crystal; space group; system; functional; remark; result
a-SiO2 with 4.1 surface OH sites per nm²; -; "band of the O-H stretch of hydrogen-bonded OH bonded to Si (the higher in wavenumber of 2 such; one mode per cell) at the reacting site after the step O-H* + O-Hf(C5H5)(NMe2)2* → (O)2Hf(C5H5)(NMe2)* + HNMe2 (earlier: HfCp(NMe2)3 binds at O-H and loses NMe2 as HNMe2), computational cell 1.5 nm² in area"; rev-vdW-DF2; "such values missed their lab check in r2SCAN+rVV10; one small patch, and a learned potential made the glass; the product may have lower forms"; harmonic frequency 3209 cm⁻¹
(10-10) face of AlN whose topmost Al atoms each carry one NH2 and whose topmost N atoms each carry one H; -; "band of the N-C stretch of CH3 bonded to N (mixed with the N-C stretch of CH2 bonded to C and N; skeletal bend at Hf bonded to five N; the highest in wavenumber of 3 such; one mode per cell) at the reacting site after the step N-H* + Hf(NEtMe)4 → N-Hf(NEtMe)3* + HNEtMe, computational cell 0.9 nm² in area"; r2SCAN+rVV10; "noisy force constants; the product may have lower forms"; harmonic frequency 1139 cm⁻¹
hydroxylated α-Al2O3(0001) surface with 15.3 bridging OH groups per nm²; -; band of the skeletal bend at C bonded to three C (2 modes per cell) at the reacting site after the step O-H* + Hf(MeCp)2Me(OMe) → O-Hf(MeCp)2(OMe)* + CH4, computational cell 1.4 nm² in area; rev-vdW-DF2; "such values missed their lab check in r2SCAN+rVV10; the product may have lower forms"; intensity-weighted centroid of the harmonic frequencies 637 cm⁻¹
(0001)-oriented β-Si3N4 with 6.0 NH2 and 6.0 NH surface species per nm²; -; band of the scissor of NH2 bonded to Si (2 modes per cell) at the reacting site before the step N-H* + SiMe3Cl → N-SiMe3* + HCl, computational cell 1.5 nm² in area; rev-vdW-DF2; such values missed their lab check in r2SCAN+rVV10; intensity-weighted centroid of the harmonic frequencies 1479 cm⁻¹
clean Ru(0001); -; "band of the skeletal bend at Mo bonded to five F and three Ru (mixed with the skeletal bend at Ru bonded to F and 9 Ru; Ru-F stretch of F bonded to Mo and Ru; 5 modes per cell) at the reacting site after the step MoF6 → MoF5* + F*, computational cell 1.0 nm² in area"; rev-vdW-DF2; "such values missed their lab check in r2SCAN+rVV10; the product may have lower forms"; intensity-weighted centroid of the harmonic frequencies 344 cm⁻¹
diamond cubic Si; -; H_i-Pd_Si complex, charge 0, C1 symmetry, local vibrational mode: the highest of 2, mainly a stretch of Pd-H; DFT-r2SCAN; -; "harmonic vibrational frequency 1664 cm⁻¹; harmonic mode frequency ω (64-site supercell, Brillouin zone sampled at one point) 1620 cm⁻¹; harmonic frequency with the defect's H replaced by D 1182 cm⁻¹"
monoclinic ZrO2; P21/c; C on O's site, charge -2, at a 4-fold site of O, C1 symmetry, local vibrational mode: the only one; DFT-r2SCAN; "its lab check passed, but had no case like this; may lie within the host's longitudinal optical band"; harmonic vibrational frequency 828 cm⁻¹
2H-WS2; P6_3/mmc; H_i-V_S complex, 2H polytype, at the measured lattice, charge +1, C3v symmetry, local vibrational mode: the 2nd highest of 2, 2-fold degenerate; RPBE; -; harmonic vibrational frequency 823 cm⁻¹
diamond (111) face with all top-layer carbon atoms singly terminated by hydrogen; -; band of the symmetric Mo-O stretch of O bonded to Mo (one mode per cell) at the reacting site after the step C-H* + MoO2Cl2 → C-MoO2Cl* + HCl, computational cell 0.9 nm² in area; DFT-PBEsol; the product may have lower forms; harmonic frequency 1001 cm⁻¹
beta-Ga2O3; C2/m; Li on Ga's site next to interstitial H, charge -1, at a 4-fold site of Ga, Cs symmetry, local vibrational mode: the 2nd highest of 2, a bend or wag of H across its bond to O; PBEsol at r2SCAN's lattice; may lie within the host's longitudinal optical band; harmonic vibrational frequency 810 cm⁻¹
Ge(100)-(2×1) with the dangling bond of each dimer atom saturated by H; -; band of the Ge-Cl stretch of Cl bonded to Ge (one mode per cell) at the reacting site after the step Ge-H* + HfCl4 → Ge-Cl* + HfHCl3, computational cell 1.3 nm² in area; r2SCAN+rVV10; the product may have lower forms; harmonic frequency 380 cm⁻¹
gaseous InCl3⁺; -; doublet, cation of: indium trichloride; ωB97X-D3(BJ); -; "harmonic normal-mode frequency no. 1 of 6 counted from the lowest 56 cm⁻¹; harmonic normal-mode frequency no. 2 of 6 counted from the lowest 83 cm⁻¹; harmonic normal-mode frequency no. 3 of 6 counted from the lowest 189 cm⁻¹; harmonic normal-mode frequency no. 4 of 6 counted from the lowest 253 cm⁻¹; harmonic normal-mode frequency no. 5 of 6 counted from the lowest 363 cm⁻¹; harmonic normal-mode frequency no. 6 of 6 counted from the lowest 477 cm⁻¹"
m-HfO2; -; H_i-Nb_Hf complex, charge +1, C1 symmetry, local vibrational mode: the highest of 2, mainly a stretch of O-H; PBEsol at r2SCAN's lattice; -; harmonic vibrational frequency 3202 cm⁻¹
wurtzite GaN; -; Si_Ga center, charge +1, C3v symmetry, local vibrational mode: the highest of 5, 2-fold degenerate; DFT-r2SCAN; may lie within the host's longitudinal optical band; "harmonic vibrational frequency 777 cm⁻¹; harmonic LVM frequency ω with ³⁰Si instead of ²⁸Si as the defect Si atom 770 cm⁻¹"
gaseous SeOBr2; -; name: dibromooxoselenium; ωB97X-D3(BJ); -; "harmonic normal-mode frequency no. 1 of 6 counted from the lowest 103 cm⁻¹; harmonic normal-mode frequency no. 2 of 6 counted from the lowest 210 cm⁻¹; harmonic normal-mode frequency no. 3 of 6 counted from the lowest 238 cm⁻¹; harmonic normal-mode frequency no. 4 of 6 counted from the lowest 306 cm⁻¹; harmonic normal-mode frequency no. 5 of 6 counted from the lowest 316 cm⁻¹; harmonic normal-mode frequency no. 6 of 6 counted from the lowest 1042 cm⁻¹"
bixbyite In2O3; Ia-3; N_O-C_O complex, charge +3, C1 symmetry, local vibrational mode: the 2nd highest of 7; DFT-r2SCAN; its lab check passed, but had no case like this; "harmonic vibrational frequency 1204 cm⁻¹; localised-mode wavenumber in the harmonic approximation for ¹⁵N rather than ¹⁴N on the defect's N site 1202 cm⁻¹; harmonic LVM frequency (defect carbon as ¹³C instead of ¹²C) 1171 cm⁻¹; ω_harm (¹⁶O→¹⁸O, one O at 1.32 Å from defect C) 1191 cm⁻¹"
(0001)-oriented SiC (4H polytype) with one hydrogen atom bonded to each uppermost silicon atom; -; band of the Si-H stretch of SiH bonded to three C (3 modes per cell) at the reacting site after the step Si-H* + SiMe3(NMe2) → Si-SiMe3* + HNMe2, computational cell 1.0 nm² in area; rev-vdW-DF2; the product may have lower forms; intensity-weighted centroid of the harmonic frequencies 2221 cm⁻¹
ZB InP; -; Si_In-P_In complex, charge +1, Cs symmetry, local vibrational mode: the highest of 10 found about its light atoms, mainly a stretch of P-Si; PBEsol at r2SCAN's lattice; "the defect has a further local mode, which wasn't calculated; further local modes may be missing"; harmonic mode frequency ω (64-site supercell, Brillouin zone sampled at one point) 444 cm⁻¹
gaseous Zr(O)H; -; name: hydridooxozirconium; ωB97X-D3(BJ); -; "harmonic normal-mode frequency no. 1 of 3 counted from the lowest 522 cm⁻¹; harmonic normal-mode frequency no. 2 of 3 counted from the lowest 1004 cm⁻¹; harmonic normal-mode frequency no. 3 of 3 counted from the lowest 1655 cm⁻¹"
zinc-blende SiGe; F-43m; H_i-H_i complex, an ordered alloy, charge 0, C2v symmetry, local vibrational mode: the 2nd highest of 4, mainly a rattling of the whole H2 molecule; RPBE at r2SCAN's lattice; -; harmonic mode frequency ω (64-site supercell, Brillouin zone sampled at one point) 720 cm⁻¹
gaseous AlClBr2⁻; -; doublet, anion of: dibromochloroaluminium; ωB97X-D3(BJ); -; "harmonic normal-mode frequency no. 1 of 6 counted from the lowest 84 cm⁻¹; harmonic normal-mode frequency no. 2 of 6 counted from the lowest 102 cm⁻¹; harmonic normal-mode frequency no. 3 of 6 counted from the lowest 150 cm⁻¹; harmonic normal-mode frequency no. 4 of 6 counted from the lowest 316 cm⁻¹; harmonic normal-mode frequency no. 5 of 6 counted from the lowest 373 cm⁻¹; harmonic normal-mode frequency no. 6 of 6 counted from the lowest 447 cm⁻¹"